DFT results

With optPBE-vdW, we obtain for Zr3Hf2TiGe2P (Ama2) (remark: doubtful: it includes the strain energy of another functional's geometry) an energy relative to the Amm2 order with 67% unlike pairs of 3.793 meV/atom.